Calculated properties

| Compound | System | Functional | Remark | Result |
|---|---|---|---|---|
| (111) facet of In2O3 in the bixbyite structure, hydroxylated to 3.4 bridging OH per nm² | surface O atom (bonded to 3 In, and to In of the adsorbate; 0.4 Å below the adsorbate-free surface's top heavy atom) beside the adsorbed product of the step O-H* + InMe3 → O-InMe2* + CH4, surface coverage 0.56 nm⁻² | r2SCAN ΔSCF on r2SCAN+rVV10 geometries | its lab check passed, but had no case like this; the product may have lower forms | O 1s binding energy (referenced to the vacuum level of the adsorbate-free surface, calibrated to one measured line) 534.00 eV; XPS chemical shift of O 1s from the substrate component 0.13 eV; O 1s CLS in the initial-state approximation, relative to the substrate peak 0.07 eV; final-state component of the O 1s CLS (referenced to the substrate line) 0.06 eV |
| bare C54-TiSi2(001) | O atom (bonded to C and Si, and to Ti of the surface) of intact adsorbed SiMe3(OMe), coverage 0.64 per nm² | PBEsol ΔSCF on r2SCAN+rVV10 geometries | its lab check passed, but had no case like this; the thin slab distorts; the surface is metastable, as it has a lower form; at best metastable, as a reacted form is lower; a bond of the surface opens | EB(O 1s) (EF = 0, calibrated to one experimental line) 533.63 eV |
| fluorinated wurtzite ZnO(10-10), with 11.9 F per nm² | surface O atom (bonded to 3 Zn, and to In of the adsorbate; 1.7 Å below the adsorbate-free surface's top heavy atom) beside reacted InMe3 (split into C2H6In (on F and O) and CH3 (on Zn)), coverage 0.75 per nm² | PBEsol ΔSCF on r2SCAN+rVV10 geometries | its lab check passed, but had no case like this; the surface is metastable, as it has a lower form; other products may be lower | O 1s binding energy (referenced to the vacuum level of the adsorbate-free surface, calibrated to one measured line) 537.08 eV; XPS chemical shift of O 1s from the substrate component -0.11 eV |
| clean TiN(100) slab | O atom (in CH3O; bonded to C, and to Ti of the surface) of the adsorbed product of the step MeOH → OMe* + H* (MeOH dissociates at a bond to H), surface coverage 0.86 nm⁻² | RPBE ΔSCF on r2SCAN+rVV10 geometries | its lab check passed, but had no case like this; the program warned about the relaxation's electronic state; the product may have lower forms | EB(O 1s) (EF = 0, calibrated to one experimental line) 531.14 eV |
| hydroxylated m-HfO2(-111) termination (per nm²: 2.3 terminal OH, 2.3 μ-OH, 2.3 H2O) | O atom (bonded to H and C; accepting an H bond from O, donating an H bond to O) of intact adsorbed hexafluoroacetylacetone (enol), surface coverage 0.76 nm⁻² | HSE06 ΔSCF on r2SCAN+rVV10 geometries | its lab check passed, but had no case like this; at best metastable, as a reacted form is lower; a bond of the surface opens | O 1s binding energy (referenced to the vacuum level of the adsorbate-free surface, calibrated to one measured line) 537.61 eV; XPS chemical shift of O 1s from the substrate component 2.89 eV |
| clean (0001) surface of hexagonal La2O3 | surface O atom (bonded to 3 La, and to Hf of the adsorbate; 0.5 Å above the adsorbate-free surface's top heavy atom) beside intact adsorbed HfCp(NMe2)3, surface coverage 0.83 nm⁻² | HSE06 ΔSCF on r2SCAN+rVV10 geometries | its lab check passed, but had no case like this; a little less sure, as it converged slowly | O 1s binding energy (referenced to the vacuum level of the adsorbate-free surface, calibrated to one measured line) 533.86 eV |
| bare Ta(110) slab | O atom (bonded to 3 Ta of the surface) of reacted N2O (split into N2 (on Ta) and O (on Ta)), surface coverage 0.81 nm⁻² | PBEsol ΔSCF on r2SCAN+rVV10 geometries | other products may be lower | EB(O 1s) (EF = 0, calibrated to one experimental line) 530.85 eV |
| a-InGaZnO4 (6.9 OH/nm²) | surface O atom (bonded to H and Ga, and to Mo of the adsorbate; donating an H bond to O; 1.4 Å below the adsorbate-free surface's top heavy atom) beside the adsorbed product of the step O-MoF5* + H2O → O-MoF4(OH)* + HF (earlier: MoF6 binds at O-H and loses F as HF), surface coverage 0.86 nm⁻² | r2SCAN ΔSCF on r2SCAN+rVV10 geometries | its lab check passed, but had no case like this; one small patch, and a learned potential made the glass; the surface is metastable, as it has a lower form; the product may have lower forms | O 1s binding energy (referenced to the vacuum level of the adsorbate-free surface, calibrated to one measured line) 536.80 eV; XPS chemical shift of O 1s from the substrate component 2.25 eV; O 1s CLS in the initial-state approximation, relative to the substrate peak 1.37 eV; final-state component of the O 1s CLS (referenced to the substrate line) 0.88 eV |
| clean GaN(10-10) slab | O atom (in CHO2; bonded to C, and to Ga of the surface; one of 2 alike) of reacted HCOOH (split into CHO2 (on Ga) and H (on N)), surface coverage 1.01 nm⁻² | PBEsol ΔSCF on r2SCAN+rVV10 geometries | its lab check passed, but had no case like this; other products may be lower | O 1s binding energy (referenced to the vacuum level of the adsorbate-free surface, calibrated to one measured line) 537.76 eV |
| bare Cu2O(111) | surface O atom (bonded to Cu, and to C and Ga of the adsorbate; 0.8 Å above the adsorbate-free surface's top heavy atom) beside reacted GaEt3 (split into C4H10Ga (on O) and C2H5CuO (with CuO from the slab, with no bond to the surface)), coverage 0.81 per nm² | HSE06 ΔSCF on r2SCAN+rVV10 geometries | its lab check passed, but had no case like this; another termination may be more stable; the surface is metastable, as it has a lower form; includes a rearrangement of the slab; other products may be lower | O 1s binding energy (referenced to the vacuum level of the adsorbate-free surface, calibrated to one measured line) 536.02 eV; XPS chemical shift of O 1s from the substrate component 0.35 eV |
| bare MgO(100) | O atom (bonded to C and Si, and to Mg of the surface; one of 4 alike) of intact adsorbed Si(OEt)4, coverage 0.71 per nm² | PBEsol ΔSCF on r2SCAN+rVV10 geometries | its lab check passed, but had no case like this | O 1s binding energy (referenced to the vacuum level of the adsorbate-free surface, calibrated to one measured line) 536.53 eV; XPS chemical shift of O 1s from the substrate component 2.49 eV |
| bare AlN(10-10) | O atom (in C12H10Co2O6; bonded to C, and to Al of the surface; O-C 1.28 Å, O-surface Al 1.88 Å; one of 3 alike) of reacted dicobalt hexacarbonyl tert-butylacetylene (rearranged), coverage 0.59 per nm² | r2SCAN ΔSCF on r2SCAN+rVV10 geometries | its lab check passed, but had no case like this; other products may be lower | O 1s binding energy (referenced to the vacuum level of the adsorbate-free surface, calibrated to one measured line) 536.99 eV |
| amorphous Si3N4 (F: 4.3 nm⁻², NH: 4.3 nm⁻²) | O atom (in C2H3O2; bonded to C, and to Si of the surface) of reacted acetic acid (split into C2H3O2 (on Si) and H (on N)), surface coverage 0.86 nm⁻² | PBEsol ΔSCF on r2SCAN+rVV10 geometries | its lab check passed, but had no case like this; one small patch, and a learned potential made the glass; the surface is metastable, as it has a lower form; other products may be lower | O 1s binding energy (referenced to the vacuum level of the adsorbate-free surface, calibrated to one measured line) 537.63 eV |
| hydroxylated (001) surface of monoclinic ZrO2 with 7.5 bridging OH groups per nm² | surface O atom (bonded to 2 Zr, and to Si of the adsorbate; accepting an H bond from O; 0.1 Å below the adsorbate-free surface's top heavy atom) beside reacted SiMe3Cl (split into C3H9Si (on O) and Cl (on Zr)), surface coverage 0.93 nm⁻² | HSE06 ΔSCF on r2SCAN+rVV10 geometries | its lab check passed, but had no case like this; other products may be lower | O 1s binding energy (referenced to the vacuum level of the adsorbate-free surface, calibrated to one measured line) 536.00 eV; XPS chemical shift of O 1s from the substrate component 0.95 eV |
| adsorbate-free cubic-phase TaN(100) with structural distortion | O atom (bonded to C, and to Ta of the surface; O-C 1.28 Å, O-surface Ta 2.11 Å; one of 2 alike) of intact adsorbed W(CO)6, surface coverage 0.65 nm⁻² | r2SCAN ΔSCF on r2SCAN+rVV10 geometries | its lab check passed, but had no case like this; the thin slab distorts; the surface is metastable, as it has a lower form; a lower magnetic state wasn't used; the slab is probably too thin, so it may be 0.4 eV off | EB(O 1s) (EF = 0, calibrated to one experimental line) 531.71 eV |
| amorphous Si2N2O with 1.7 NH2, 3.4 OH and 3.4 NH per nm² | O atom (bonded to C, and to Si of the surface) of intact adsorbed hexafluoroacetylacetone (enol), coverage 0.85 per nm² | r2SCAN ΔSCF on r2SCAN+rVV10 geometries | its lab check passed, but had no case like this; one small patch, and a learned potential made the glass; the surface is metastable, as it has a lower form; at best metastable, as a reacted form is lower | O 1s binding energy (referenced to the vacuum level of the adsorbate-free surface, calibrated to one measured line) 537.29 eV; XPS chemical shift of O 1s from the substrate component 0.93 eV; O 1s CLS in the initial-state approximation, relative to the substrate peak 0.81 eV; final-state component of the O 1s CLS (referenced to the substrate line) 0.12 eV |